Computed values

We ran PET-OMat-S (machine-learned potential) on Sn<sub>3</sub>Ge<sub>2</sub>Si<sub>7</sub> (No. 8) (+2.4% uniaxial deformation along [001]) and found that its ΔE vs. the undeformed cell is 3.108 meV per atom and its axial stress under uniaxial loading (tensile positive) is 1.794 GPa. When Pt<sub>2</sub>Ni<sub>3</sub>Pb<sub>4</sub> (No. 156) ((0001) in-plane biaxial strain of -2.25%, no out-of-plane cell relaxation) is calculated with r2SCAN (remark: doubtful), the ΔE vs. the undeformed cell is 16.55 meV per atom. When Lu3ScGe4 (Cm) (+2% biaxial strain in the (010) plane, other dimensions held) is calculated with MACE-MPA-0 (machine-learned potential), the ΔE vs. the undeformed cell is 10.08 meV per atom and the average in-plane stress (σ<sub>xx</sub> + σ<sub>yy</sub>)/2 (tensile > 0) is 3.662 GPa. When ordered CdSe<sub>0.2</sub>Te<sub>0.8</sub> (No. 82) (applied [110]–[001] shear of +6.75%) is calculated with bond-order (force field), the ΔE vs. the undeformed cell is 9.756 meV per atom and the stress in shear is 1.412 GPa. When Ni<sub>3</sub>In<sub>4</sub>Sn (No. 99) (+1.5% uniaxial deformation along [110]) is calculated with SevenNet-0 (machine-learned potential), the ΔE vs. the undeformed cell is 0.606 meV per atom and the axial stress under uniaxial loading (tensile positive) is 0.697 GPa. When ordered Sc<sub>4</sub>Al<sub>0.5</sub>In<sub>0.5</sub>BiN<sub>2</sub> (No. 44) (+1% (001) biaxial strain) is calculated with PET-OMAD-S (machine-learned potential), the ΔE vs. the undeformed cell is 2.094 meV per atom and the average in-plane stress (σ<sub>xx</sub> + σ<sub>yy</sub>)/2 (tensile > 0) is 1.956 GPa. When AlB2 (P6/mmm) (+3% uniaxial strain along [11-20], other dimensions held) is calculated with SevenNet-0 (machine-learned potential), the ΔE vs. the undeformed cell is 9.546 meV per atom and the axial stress under uniaxial loading (tensile positive) is 11.97 GPa. We ran PET-OMat-S+D3(BJ) (machine-learned potential) on double perovskite UMgBa2O6 ((111) plane strained biaxially by +3%) and found that its ΔE vs. the undeformed cell is 17.32 meV per atom and its average in-plane stress (σ<sub>xx</sub> + σ<sub>yy</sub>)/2 (tensile > 0) is 5.994 GPa. When ordered Cd<sub>0.25</sub>Hg<sub>0.75</sub>S (No. 215) (+1.5% (110) biaxial strain) is calculated with TM, the ΔE vs. the undeformed cell is 2.074 meV per atom and the average in-plane stress (σ<sub>xx</sub> + σ<sub>yy</sub>)/2 (tensile > 0) is 0.922 GPa. When Tl2WBr6 (Fm-3m, #225) ((111) plane strained biaxially by -3%) is calculated with PET-OMat-S (machine-learned potential), the ΔE vs. the undeformed cell is 5.362 meV per atom and the average in-plane stress (σ<sub>xx</sub> + σ<sub>yy</sub>)/2 (tensile > 0) is -0.933 GPa. When Ag<sub>8</sub>Ni (No. 139) (+3% (001) biaxial strain) is calculated with MACE-MPA-0 (machine-learned potential), the ΔE vs. the undeformed cell is 5.039 meV per atom and the average in-plane stress (σ<sub>xx</sub> + σ<sub>yy</sub>)/2 (tensile > 0) is 1.329 GPa. When CdHg3Zn4Se8 (P3m1) (+0.8% biaxial strain in the (10-10) plane) is calculated with Hartree-Fock, the ΔE vs. the undeformed cell is 1.038 meV per atom and the average in-plane stress (σ<sub>xx</sub> + σ<sub>yy</sub>)/2 (tensile > 0) is 0.743 GPa. When Co<sub>2</sub>B (No. 140) (+1% uniaxial deformation along [110]) is calculated with PET-OMat-S (machine-learned potential), the ΔE vs. the undeformed cell is 0.772 meV per atom and the axial stress under uniaxial loading (tensile positive) is 2.921 GPa. When BaPbTi<sub>2</sub>O<sub>6</sub> (No. 38) (+1.6% uniaxial deformation along [010]) is calculated with r2SCAN, the ΔE vs. the undeformed cell is 1.849 meV per atom and the axial stress under uniaxial loading (tensile positive) is 3.248 GPa. We ran LDA on ordered Sn<sub>0.5</sub>Ge<sub>0.5</sub>S<sub>0.5</sub>Se<sub>0.5</sub> (No. 6) (applied [100]–[001] shear of +2.25%) and found that its ΔE vs. the undeformed cell is 0.959 meV per atom and its stress in shear is 0.603 GPa. When Pd4Cu3Sn2 (C2/m) (+2% biaxial strain in the (100) plane) is calculated with PBEsol (remark: doubtful), the ΔE vs. the undeformed cell is 8.264 meV per atom. When ordered Hf<sub>0.5</sub>Zr<sub>0.25</sub>Ti<sub>0.25</sub>Si (No. 6) (-3% uniaxial deformation along [100]) is calculated with SevenNet-0 (machine-learned potential), the ΔE vs. the undeformed cell is 9.972 meV per atom and the axial stress under uniaxial loading (tensile positive) is -6.322 GPa. We ran HSE06 on Sc<sub>2</sub>ZrNiCu<sub>2</sub>Al<sub>3</sub> (No. 38) (+1.5% (100) biaxial strain) (remark: doubtful) and found that its ΔE vs. the undeformed cell is 2.399 meV per atom. When RhSn2 (Cmce) (+2% uniaxial strain along [100]) is calculated with PBEsol, the ΔE vs. the undeformed cell is 3.569 meV per atom and the axial stress under uniaxial loading (tensile positive) is 2.870 GPa. When cubic LaAlO3 (Pm-3m) (+1% biaxial strain in the (001) plane) is calculated with PBEsol+D3(BJ), the ΔE vs. the undeformed cell is 2.737 meV per atom and the average in-plane stress (σ<sub>xx</sub> + σ<sub>yy</sub>)/2 (tensile > 0) is 4.080 GPa. When AgSnSb (P3m1) (+1% biaxial strain in the (0001) plane) is calculated with PET-OMAD-S (machine-learned potential), the ΔE vs. the undeformed cell is 0.190 meV per atom and the average in-plane stress (σ<sub>xx</sub> + σ<sub>yy</sub>)/2 (tensile > 0) is 0.119 GPa. We ran rev-vdW-DF2 on InGa<sub>2</sub>TeSe<sub>2</sub> (No. 156) (+1% (0001) biaxial strain) and found that its ΔE vs. the undeformed cell is 1.336 meV per atom and its average in-plane stress (σ<sub>xx</sub> + σ<sub>yy</sub>)/2 (tensile > 0) is 0.789 GPa. We ran PET-OMat-S (machine-learned potential) on Hf<sub>2</sub>Fe<sub>7</sub> (No. 12) (applied [100]–[010] shear of +2.25%) and found that its ΔE vs. the undeformed cell is 1.108 meV per atom and its stress in shear is 1.196 GPa. When Ag<sub>9</sub>Cu (No. 83) (-3% (100) biaxial strain) is calculated with EAM (force field), the ΔE vs. the undeformed cell is 11.58 meV per atom and the average in-plane stress (σ<sub>xx</sub> + σ<sub>yy</sub>)/2 (tensile > 0) is -3.910 GPa. When HfZr<sub>5</sub>GaSb<sub>2</sub> (No. 38) (-2% (001) biaxial strain) is calculated with PET-OMAD-S (machine-learned potential), the ΔE vs. the undeformed cell is 9.103 meV per atom and the average in-plane stress (σ<sub>xx</sub> + σ<sub>yy</sub>)/2 (tensile > 0) is -3.546 GPa. When Sr2Cu2O5 (Pbam) (-1% uniaxial strain along [001]) is calculated with HSE06, the ΔE vs. the undeformed cell is 0.795 meV per atom and the axial stress under uniaxial loading (tensile positive) is -2.061 GPa. We ran SevenNet-l3i5 (machine-learned potential) on PbHfS3 (R-3) (+2.25% shear strain between [11-20] and [0001]) and found that its ΔE vs. the undeformed cell is 0.551 meV per atom and its stress in shear is 0.309 GPa. We ran EAM (force field) on Fe<sub>8</sub>Co<sub>3</sub>Pt<sub>2</sub>Ni<sub>3</sub> (No. 38) (+1.6% (100) biaxial strain) and found that its ΔE vs. the undeformed cell is 4.640 meV per atom and its average in-plane stress (σ<sub>xx</sub> + σ<sub>yy</sub>)/2 (tensile > 0) is 3.955 GPa. When SrCaAg2AsP (P-3m1) (+3% biaxial strain in the (0001) plane, other dimensions held) is calculated with SevenNet-0 (machine-learned potential), the ΔE vs. the undeformed cell is 20.23 meV per atom and the average in-plane stress (σ<sub>xx</sub> + σ<sub>yy</sub>)/2 (tensile > 0) is 4.314 GPa. When Sc<sub>4</sub>C<sub>3</sub> (No. 220) (-0.8% (110) biaxial strain) is calculated with r2SCAN, the ΔE vs. the undeformed cell is 1.366 meV per atom and the average in-plane stress (σ<sub>xx</sub> + σ<sub>yy</sub>)/2 (tensile > 0) is -1.931 GPa. We ran PET-OMat-S (machine-learned potential) on In<sub>6</sub>GaAs<sub>6</sub>Sb (No. 160) (+2.4% (0001) biaxial strain) and found that its ΔE vs. the undeformed cell is 10.03 meV per atom and its average in-plane stress (σ<sub>xx</sub> + σ<sub>yy</sub>)/2 (tensile > 0) is 2.156 GPa. When LaRuC<sub>2</sub> (No. 63) (applied [001]–[100] shear of +3%) is calculated with MACE-MPA-0 (machine-learned potential), the ΔE vs. the undeformed cell is 3.906 meV per atom and the stress in shear is 2.858 GPa.